Computed values

Crystal	Symmetry	System	Functional	Remark	Result	experiment
InS3Si	P-31m	(0001) slab, 3 S termination above Si	r2SCAN+rVV10	-	surface energy γ 0.14 J/m²	-
C14H13AgBF4N5	P-1	(001) slab, H (out of CH) termination above H (out of AgH), Ag (out of AgH), C (out of CH) and C	r2SCAN+rVV10	-	outward displacement of the outermost H atoms relative to the slab centre 0.17 Å	-
Fe6SnSi	P4/mmm	(100) surface, ending in Fe3Si over Fe3Sn and, on the other side, ending in Fe3Sn over Fe3Si	r2SCAN	-	mean E_surf 1.88 J/m²; average isotropic surface stress (positive = tensile) 2.4 N/m	-
In3S6Y	P2_1/m	substitutional fluorine on the sulfur site, site 2e, (x, y, z) = (0.96, 0.25, 0.1), μ limit with the lowest defect E_form	r2SCAN with HSE06 band edges	further charges may be stable	midgap formation energy -0.06 eV	-
Ca5CoO6	C2/m	(10-1) slab, Ca5CoO6 termination above Ca5CoO6, from the bulk band edges	r2SCAN+U	-	ionization energy 4.15 eV	-
As2Ga2Sr	P2/m	neutral missing gallium atom, Wyck. 2n, frac. coords [0.39, 0.5, 0.72], μ at the Ga-rich limit	r2SCAN	-	E_f (unrelaxed) 2.55 eV	-
CuLa3	Cmcm	(001) slab, La termination above LaCu	r2SCAN	-	work function Φ 2.85 eV	-
SrHfO3	Pnma	O vacancy, site 4c at 0.48 0.25 0.57	HSE06	further charges may be stable	ε(+/2+) − Ev 3.58 eV; Ec − ε(+/2+) 2.28 eV; ε(0/+) − Ev 4.43 eV; Ec − ε(0/+) 1.43 eV	-
Ca2ScRuO6	P21/c	-	r2SCAN	-	minimum Ru–O interatomic distance 1.95 Å; minimum Sc–O interatomic distance 2.08 Å; minimum Ca–O interatomic distance 2.33 Å	-
Bi2O21S6	P-1	(100) slab, 2 O (out of SO2) termination above O (out of SO), O, S (out of SO), S (out of SO2) and 2 O	r2SCAN	-	outward displacement of the outermost O atoms relative to the slab centre 0.11 Å	-
LuNi2Si2	I4/mmm	(101) surface, ending in Lu over Ni	r2SCAN	-	work function Φ 2.73 eV	-
C6H4CuN6O4	C2/m	-	r2SCAN+rVV10	-	area-normalized exfoliation energy 22.0 meV/Å^2; layer exfoliation energy (ΔE_exf) 29 meV/atom; single-layer ionization energy (IE) 7.91 eV; monolayer electron affinity 6.10 eV	-
ordered In0.5Ga0.5N	I-42d	substitutional cerium on the indium site	r2SCAN with HSE06 band edges	further charges may be stable	PL FWHM (300 K, hole capture, initial charge 0) 0.36 eV	-
Ga2HfRu3	P-3m1	(0001) slab, half a plane of Ru termination above Ga	r2SCAN	-	outward displacement of the outermost Ru atoms relative to the slab centre -0.24 Å	-
Sr4Cu3Mn2O4S4	Ibam	(010) surface, ending in half a plane of Cu2O2 over Sr2MnS2, CuO2, Sr2MnS2, Cu2O2 and Sr2MnS2	r2SCAN	-	tensile surface stress τ averaged over in-plane directions 0.3 N/m	-
Zr0.75Th0.25Ge2	Cmcm	configurationally random alloy	r2SCAN	-	enthalpy of formation -0.58 eV per atom	-
AgAl0.733Sc0.267O2	R-3m	configurationally random alloy	r2SCAN	-	alloy mixing energy E_mix 29.2 meV/atom; interaction parameter Ω 0.598 eV per shared site; density 6.09 g/cm^3; volume in excess of the Vegard's law prediction -0.1 %	-
ordered Hf0.5Zr0.5O2	P-1	hafnium interstitial	r2SCAN with HSE06 band edges	further charges may be stable	0–0 transition energy for hole capture starting from charge state +3 3.03 eV; reorganization energy for hole capture by the q = +3 defect 0.83 eV; peak photon energy emitted if hole capture by the +3 charge state is radiative 2.19 eV; PL FWHM (300 K, hole capture, initial charge +3) 0.59 eV	-
O3SiSr	P2_12_12_1	(001) slab, O termination above Sr, from the bulk band edges	r2SCAN	-	ionization energy 6.05 eV	-
MoO8Sc2Zr	Cmmm	(112) slab, O termination above 3 O	r2SCAN	-	tensile surface stress τ averaged over in-plane directions -0.1 N/m	-
double perovskite Ba2MgO6W	Fm-3m	substitutional niobium on the tungsten site	r2SCAN with HSE06 band edges	further charges may be stable	unpaired-spin count for q = 0 1; unpaired-spin count for q = -1 0.00	-
AgNiS3Sb	P2_12_12_1	missing antimony atom	r2SCAN with HSE06 band edges	-	ε(-/+) − Ev 0.43 eV; Ec − ε(-/+) 1.29 eV; ε(2-/-) − Ev 1.47 eV; Ec − ε(2-/-) 0.26 eV; ε(3-/2-) − Ev 1.47 eV; Ec − ε(3-/2-) 0.25 eV	-
Al2Sb6Sr5	Pnma	substitutional nitrogen on the antimony site, Wyckoff position 8d at (0.17, 0.56, 0.17), chemical potential limit that minimizes the defect formation energy	r2SCAN+rVV10 with HSE06 band edges	-	midgap formation energy 2.88 eV	-
S2Sb2Se	Pnma	-	r2SCAN+rVV10	-	volume 28.1 A^3/atom	-
CuNiS3Sb	P2_12_12_1	substitutional europium on the antimony site	r2SCAN with HSE06 band edges	-	0–0 transition energy for hole capture starting from charge state -1 0.81 eV; reorganization energy for hole capture by the q = -1 defect 0.04 eV; peak photon energy emitted if hole capture by the -1 charge state is radiative 0.78 eV; PL FWHM (300 K, hole capture, initial charge -1) 0.10 eV	-
Al8GdMn4	I4/mmm	(110) slab, half a plane of Mn termination above 2 Al	r2SCAN	-	work function Φ 4.10 eV	-
ordered ZnTe0.5Se0.5	I-42d	-	r2SCAN+rVV10	-	theoretical direct gap Eg^dir 1.77 eV; theoretical fundamental gap including spin–orbit effects 1.58 eV	ZnTe0.5Se0.5 (alloy, F-43m): band gap 2.3 eV
C3NTi4	R-3m	(0001) slab, half a plane of N termination above Ti	r2SCAN	-	tensile surface stress τ averaged over in-plane directions -3.2 N/m	-
ordered Cd0.25Zn0.75O	Pmn2_1	(010) slab, Zn2O2 termination above O, from the bulk band edges	r2SCAN	-	CBM depth below vacuum 5.53 eV	-
θ-Al2O3	-	substitutional carbon on the oxygen site, 4i site at (0.5, 0, 0.76)	r2SCAN with HSE06 band edges	further charges may be stable	PL FWHM (300 K, hole capture, initial charge -1) 0.76 eV	-
As2Bi4Se3	P-3m1	(0001) slab, Se termination above Bi, from the bulk band edges	HSE06	-	ionization energy 5.65 eV	-
ErKO8S2	P2_1/c	(010) slab, O termination above K, from the bulk band edges	r2SCAN	4f levels left out	CBM depth below vacuum 0.35 eV	-